{"formula": "SnNd2S5", "sg": "#55", "xc": "r2SCAN meta-GGA", "mean Bader charge (Nd) [e]": 1.97, "mean Bader charge (Sn) [e]": 1.69, "mean Bader charge (S) [e]": -1.13}
{"formula": "ScF3", "sg": "R-3c", "xc": "r2SCAN meta-GGA", "distance to the next valence band [eV]": 0.00}
{"formula": "BaSeCl", "sg": "#71", "xc": "r²SCAN+rVV10", "energy of formation [eV/atom]": -2.31}
{"formula": "VPt6Zn", "sg": "P4/mmm", "xc": "r2SCAN meta-GGA", "mean Bader basin volume (V) [Å³]": 8.9, "mean Bader basin volume (Pt) [Å³]": 16.5, "mean Bader basin volume (Zn) [Å³]": 10.0}
{"formula": "Pt3Mg2Si5", "sg": "#36", "xc": "r2SCAN meta-GGA", "permittivity at 633 nm (ε1)": 2.9, "permittivity at 633 nm (ε2)": 18}
{"formula": "RhZnLa2O6", "sg": "#14", "xc": "r²SCAN shifted to the HSE06 gap", "calculated onset above band gap [eV]": 0.10, "onset of direct absorption at 10 per μm [eV]": 1.60, "efficiency of an ideal solar cell 0.5 μm thick by direct absorption [%]": 24.0}
{"formula": "AlGaFe2Mn2W2", "sg": "#115", "xc": "r2SCAN meta-GGA", "bulk modulus [GPa]": 164}
{"formula": "IrLi2Cl6", "sg": "#58", "xc": "r2SCAN meta-GGA", "volume [Å³/atom]": 21.3}